Compound & Symmetry & Method & Remark & Energy of mixing from TiNi and NbNi in the P4/nmm structure [meV/atom] \\
\hline
tetragonal Ti3NbNi4 intermetallic & I4mm & TM & doubtful: it includes the strain energy of another functional's geometry & -26.53 \\